Simulation summary

B2 RuTi (No. 221), (110) biaxial strain, ε = +0.8%; PBEsol; wavenumber of the lowest-lying optical phonon at the Brillouin zone centre (negative if imaginary): 221.2 cm⁻¹
BiAgBa (No. 194), at p = 0.5 GPa; r2SCAN; wavenumber of the lowest-lying optical phonon at the Brillouin zone centre (negative if imaginary): 37.38 cm⁻¹
VBiO3 (No. 99); MACE-MPA-0 (machine-learned potential); wavenumber of the lowest-lying optical phonon at the Brillouin zone centre (negative if imaginary): -99.40 cm⁻¹
Zr2N2ClBr, sheet; PBEsol; wavenumber of the lowest-lying optical phonon at the Brillouin zone centre (negative if imaginary): 94.71 cm⁻¹
tantalum phosphide (No. 109); rev-vdW-DF2; wavenumber of the lowest-lying optical phonon at the Brillouin zone centre (negative if imaginary): 138.8 cm⁻¹
InAg (No. 187), +2.25% strain applied along the [11-20] axis; RPBE; wavenumber of the lowest-lying optical phonon at the Brillouin zone centre (negative if imaginary): 59.50 cm⁻¹
InGa3TeSe3 (P3m1), at 6 GPa; MACE-MPA-0+D3(BJ) (machine-learned potential); wavenumber of the lowest-lying optical phonon at the Brillouin zone centre (negative if imaginary): 14.61 cm⁻¹
CrWHf2N2 (No. 99); PET-OMat-S (machine-learned potential); wavenumber of the lowest-lying optical phonon at the Brillouin zone centre (negative if imaginary): 99.74 cm⁻¹
AlYBN3 (No. 156); r2SCAN; wavenumber of the lowest-lying optical phonon at the Brillouin zone centre (negative if imaginary): -241.5 cm⁻¹; orientationally averaged electronic relative permittivity ε_r,∞: 6.272
InTaScC (No. 186); PET-OMAD-S (machine-learned potential); wavenumber of the lowest-lying optical phonon at the Brillouin zone centre (negative if imaginary): 49.16 cm⁻¹
Ti2CO2 (I-4m2), +2% uniaxial strain along [100]; PBEsol; wavenumber of the lowest-lying optical phonon at the Brillouin zone centre (negative if imaginary): 159.8 cm⁻¹
NbMnCa2O6 (No. 123); CHGNet 0.3.0 (machine-learned potential); wavenumber of the lowest-lying optical phonon at the Brillouin zone centre (negative if imaginary): -130.5 cm⁻¹
AlGaNP (No. 156), (10-10)-plane biaxial strain: -3%, cell clamped out of plane; PBEsol; wavenumber of the lowest-lying optical phonon at the Brillouin zone centre (negative if imaginary): 99.92 cm⁻¹
zirconia (No. 137), (001)-plane biaxial strain: +3%, cell clamped out of plane; PBE; wavenumber of the lowest-lying optical phonon at the Brillouin zone centre (negative if imaginary): -58.52 cm⁻¹; orientationally averaged electronic relative permittivity ε_r,∞: 5.538; direction-averaged n(0): 2.353; signed birefringence (n_ε − n_ω): -0.234 [lab value: ZrO2 (tetragonal, P42/nmc): refractive index 2.05 (film, visible region, approximate); unstrained ZrO2 (phase not stated): size of the birefringence 0.07; unstrained ZrO2 (tetragonal, P42/nmc): electronic permittivity 4.9 (average over directions)]
Fe2Co3Pt (Cmmm); PET-OMat-S (machine-learned potential); wavenumber of the lowest-lying optical phonon at the Brillouin zone centre (negative if imaginary): -52.00 cm⁻¹
TiWAl (P-6m2); PBEsol; wavenumber of the lowest-lying optical phonon at the Brillouin zone centre (negative if imaginary): -99.55 cm⁻¹
TaNbC2 (P-3m1); SevenNet-0 (machine-learned potential); wavenumber of the lowest-lying optical phonon at the Brillouin zone centre (negative if imaginary): 73.19 cm⁻¹
NiSi (Pmmn), -4.5% uniaxial strain along [001]; PBEsol; wavenumber of the lowest-lying optical phonon at the Brillouin zone centre (negative if imaginary): 188.2 cm⁻¹
SnPb3S2Se2 (No. 47); revPBE; wavenumber of the lowest-lying optical phonon at the Brillouin zone centre (negative if imaginary): -93.35 cm⁻¹
ordered Ga0.5Al0.5N (No. 156), (0001) biaxial strain, ε = -1%; PBEsol; wavenumber of the lowest-lying optical phonon at the Brillouin zone centre (negative if imaginary): 178.6 cm⁻¹
WC-type NbN (P-6m2); optB88-vdW; wavenumber of the lowest-lying optical phonon at the Brillouin zone centre (negative if imaginary): 515.7 cm⁻¹
2H-aluminum nitride, (0001) biaxial strain, ε = -0.75%; PBE; wavenumber of the lowest-lying optical phonon at the Brillouin zone centre (negative if imaginary): 234.4 cm⁻¹; orientationally averaged electronic relative permittivity ε_r,∞: 4.525 [lab value: unstrained AlN (P63mc): electronic permittivity 4.6]
ordered AlAs0.5Sb0.5 (No. 160), shear strain of +1.2% between the [0001] and [1-100] directions; PET-OMat-S (machine-learned potential); wavenumber of the lowest-lying optical phonon at the Brillouin zone centre (negative if imaginary): 58.37 cm⁻¹
cubic barium fluoride; rev-vdW-DF2 (remark: doubtful); wavenumber of the lowest-lying optical phonon at the Brillouin zone centre (negative if imaginary): 197.0 cm⁻¹